Task: estimate the scalar-relativistic CCSD(T) result for an isolated pair of neutral Fe and Ir atoms (lowest electronic state found, relative to the separate atoms) (remark: not checked against measurements; lacks spin-orbit coupling, which matters here).
Answer: pair potential V(r) at r = 1.6 Å 4.603 eV

Q: What does scalar-relativistic Hartree-Fock give for the P + In system (two neutral atoms in free space) (ΔE = E_pair − ΣE_atom, lowest electronic state identified) (remark: not checked against measurements)?
A: The pair potential V(r) at r = 0.6 Å is 802.2 eV, the pair potential V(r) at r = 0.7 Å is 493.7 eV, the pair potential V(r) at r = 0.8 Å is 297.9 eV, the pair potential V(r) at r = 0.9 Å is 182.1 eV, the pair potential V(r) at r = 1 Å is 114.8 eV and the pair potential V(r) at r = 1.1 Å is 74.88 eV.